DFT results

transition-state theory on r²SCAN+rVV10 predicts that the etch step (*Si)3Si(OH) + HBr(g) → (*Si)3SiBr + H2O(g) (HBr replacing OH) on fully OH-capped Si(111) (1:1 ratio of OH to top-layer Si) (1.15 nm² supercell) (remark: this method missed its lab check on barriers; a higher saddle may lie on the way; the saddle covers only a later part of the step) has a common logarithm of the rate in s⁻¹ per empty site for crossing the barrier from the gas at 1 Torr and 25 °C of 0.4, a common logarithm of the rate in s⁻¹ per empty site for crossing the barrier from the gas at 1 Torr and 250 °C of 0.8, a common logarithm of the rate in s⁻¹ per empty site for crossing the barrier from the gas at 1 Torr and 600 °C of 1.0, a common logarithm of the barrier-crossing rate coefficient in s⁻¹ from the beginning of the reaction path at 25 °C of 1.6, a common logarithm of the barrier-crossing rate coefficient in s⁻¹ from the beginning of the reaction path at 250 °C of 6.2 and a common logarithm of the barrier-crossing rate coefficient in s⁻¹ from the beginning of the reaction path at 600 °C of 8.7.
transition-state theory on HSE06-D3(BJ)//r²SCAN+rVV10 gives the reaction O-Hf(NEtMe)2(OH)* + H2O → O-Hf(NEtMe)(OH)2* + HNEtMe (co-reactant's ligand exchange; following O-H* + Hf(NEtMe)4 → O-Hf(NEtMe)3* + HNEtMe and then O-Hf(NEtMe)3* + H2O → O-Hf(NEtMe)2(OH)* + HNEtMe; the grafted Hf is bonded to one O and one OH of the surface) on α-cristobalite SiO$_2$(101) with 4.9 single Si-OH groups per nm² (surface cell area 1.63 nm²) (remark: r2SCAN+rVV10 missed its lab check on barriers; a lower path may exist) a lg(r/s⁻¹) per free surface site, gas → TS, 1 Torr, 100 °C of 4.2, a lg(r/s⁻¹) per free surface site, gas → TS, 1 Torr, 200 °C of 3.6, a lg(r/s⁻¹) per free surface site, gas → TS, 1 Torr, 300 °C of 3.2, a lg(r/s⁻¹) per free surface site, gas → TS, 1 Torr, 400 °C of 2.9, a log10 of the surface reaction rate constant in s⁻¹, starting from the adsorbed state, at 100 °C of 4.9 and a log10 of the surface reaction rate constant in s⁻¹, starting from the adsorbed state, at 200 °C of 6.4.